We ran HSE06 at r2SCAN's lattice on Cl_Se-Li_Zn in ZnSe (q = 0, C3v) and found that its bond length Li-Cl (at the defect, 64-site cell, one k-point) is 2.515 Å.